hydrogenated amorphous SiCN with 21 atomic percent hydrogen (simulated as Si46N32C26H28), one Ar atom, at one cell's bottleneck, in a ring of 8 Si, 4 C and 4 N atoms, centred 1.57 Å from the nearest atom of the undisturbed glass, closest contact Ar to H 2.12 Å by rev-vdW-DF2 on r2SCAN+rVV10 geometries (remark: not checked against measurements; the glass is a bond-switching model) → activation energy for permeation, from the gas phase to the top of the easiest path through the glass 2.10 eV, percolation barrier for diffusion through the glass, measured from the deepest site 2.38 eV
densified amorphous SiO2, one Xe atom, at one cell's bottleneck, in a ring of 7 Si and 7 O atoms, centred 1.89 Å from the nearest atom of the undisturbed glass, closest contact Xe to O 2.73 Å by r2SCAN on r2SCAN+rVV10 geometries (remark: not checked against measurements; the glass is a bond-switching model) → activation energy for permeation, from the gas phase to the top of the easiest path through the glass 5.05 eV, percolation barrier for diffusion through the glass, measured from the deepest site 3.91 eV
amorphous carbon-doped silicon oxide (SiCOH) with a methyl/Si molar ratio of unity (represented by Si22C22O33H66), one N2 molecule, at one cell's bottleneck, centred 1.55 Å from the nearest atom of the undisturbed glass, closest contact N to H 2.46 Å by rev-vdW-DF2 on r2SCAN+rVV10 geometries (remark: not checked against measurements; the glass is a bond-switching model; what the saddle joins is unconfirmed; the top is approximate, as no saddle converged) → activation energy for permeation, from the gas phase to the top of the easiest path through the glass 0.27 eV, percolation barrier for diffusion through the glass, measured from the deepest site 0.41 eV
glassy Al2O3, one Ne atom, at one cell's bottleneck, in a ring of 6 Al and 6 O atoms, centred 0.68 Å from the nearest atom of the undisturbed glass, closest contact Ne to O 2.17 Å by r2SCAN on r2SCAN+rVV10 geometries (remark: not checked against measurements; a learned potential made the glass; bonds of the glass change) → activation energy for permeation, from the gas phase to the top of the easiest path through the glass 3.59 eV, percolation barrier for diffusion through the glass, measured from the deepest site 3.30 eV
amorphous Si2N2O, one H2 molecule, at one cell's bottleneck, in a ring of 7 Si, 5 N and 2 O atoms, centred 1.96 Å from the nearest atom of the undisturbed glass, closest contact H to O 1.99 Å by r2SCAN+rVV10 (remark: not checked against measurements; a learned potential made the glass) → activation energy for permeation, from the gas phase to the top of the easiest path through the glass 1.17 eV, percolation barrier for diffusion through the glass, measured from the deepest site 1.14 eV, ZPE correction to the permeation barrier 0.18 eV
hydrogenated amorphous silicon carbonitride (SiCN:H) with 39% H (modelled as Si36N22C28H54), one Kr atom, at one cell's bottleneck, centred 1.09 Å from the nearest atom of the undisturbed glass, closest contact Kr to H 2.51 Å by r2SCAN on r2SCAN+rVV10 geometries (remark: not checked against measurements; the glass is a bond-switching model) → activation energy for permeation, from the gas phase to the top of the easiest path through the glass 1.20 eV, percolation barrier for diffusion through the glass, measured from the deepest site 1.07 eV
borophosphosilicate glass (Si28B6P4O75, B:P:Si = 3:2:14), one He atom by r2SCAN+rVV10 (remark: not checked against measurements; the glass is a bond-switching model) → median permeation activation energy EP (5 cells, maximum along the most favorable pathway through the glass, measured from the free gas) 0.17 eV, permeation barrier including zero-point energy, from the gas phase to the top of the easiest path through the glass (median over 5 cells) 0.21 eV, 5-cell median of the bottleneck energy on the easiest diffusion path through the glass, relative to the most stable site 0.21 eV, diffusion barrier including zero-point energy, from the lowest-energy site to the top of the easiest path through the glass (median over 5 cells) 0.23 eV
organosilicate glass (SiCOH) with two methyl groups to three Si (modelled as Si27C18O45H54), one CO2 molecule, at one cell's bottleneck, centred 1.68 Å from the nearest atom of the undisturbed glass, closest contact O to H 2.33 Å by PBE0-D3(BJ) on r2SCAN+rVV10 geometries (remark: not checked against measurements; the glass is a bond-switching model) → activation energy for permeation, from the gas phase to the top of the easiest path through the glass 0.12 eV, percolation barrier for diffusion through the glass, measured from the deepest site 0.47 eV
hydrogenated amorphous carbon (a-C:H) with 36% H (modelled as C96H54), one NH3 molecule by r2SCAN+rVV10 (remark: not checked against measurements; the glass is a bond-switching model; for the intact gas, which may also react with the glass) → median permeation activation energy EP (5 cells, maximum along the most favorable pathway through the glass, measured from the free gas) 1.53 eV, permeation barrier including zero-point energy, from the gas phase to the top of the easiest path through the glass (median over 5 cells) 1.65 eV, 5-cell median of the bottleneck energy on the easiest diffusion path through the glass, relative to the most stable site 1.88 eV, diffusion barrier including zero-point energy, from the lowest-energy site to the top of the easiest path through the glass (median over 5 cells) 1.93 eV
amorphous HfSiO4, one H2 molecule, at one cell's bottleneck, in a ring of 2 Hf, 4 Si and 6 O atoms, centred 1.89 Å from the nearest atom of the undisturbed glass, closest contact H to O 2.26 Å by rev-vdW-DF2 on r2SCAN+rVV10 geometries (remark: not checked against measurements; a learned potential made the glass) → activation energy for permeation, from the gas phase to the top of the easiest path through the glass 0.77 eV, percolation barrier for diffusion through the glass, measured from the deepest site 0.85 eV
a-SiBCN containing 8 at.% H (Si28B24N54C8H10 cell), one H2O molecule, at one cell's bottleneck, centred 2.17 Å from the nearest atom of the undisturbed glass, closest contact O to H 2.06 Å by r2SCAN on r2SCAN+rVV10 geometries (remark: not checked against measurements; the glass is a bond-switching model; for the intact gas, which may also react with the glass; what the saddle joins is unconfirmed; the barrier is only a lower bound for its path) → activation energy for permeation, from the gas phase to the top of the easiest path through the glass 0.51 eV, percolation barrier for diffusion through the glass, measured from the deepest site 1.37 eV
Si30C10O55H30 model of organosilicate glass (SiCOH) with a methyl-to-silicon ratio of 1:3, one H2 molecule by PBE0-D3(BJ) on r2SCAN+rVV10 geometries (remark: not checked against measurements; the glass is a bond-switching model; in some cells the gas only turns or shifts at the saddle, or the top is approximate, as no saddle converged) → median permeation activation energy EP (5 cells, maximum along the most favorable pathway through the glass, measured from the free gas) 0.15 eV, 5-cell median of the bottleneck energy on the easiest diffusion path through the glass, relative to the most stable site 0.29 eV